First-principles data

| compound | system | functional | Bader effective charge of V, positive for electron loss [e] | Hirshfeld atomic spin moment, V [Bohr magnetons] | net spin moment [Bohr magnetons] | nearest-neighbor V–N distance [angstrom] |
|---|---|---|---|---|---|---|
| single V atom on defective monolayer h-BN (free-standing, single B vacancy) | where it lands | r²SCAN+rVV10 | 1.52 | 1.89 | 2 | 1.84 |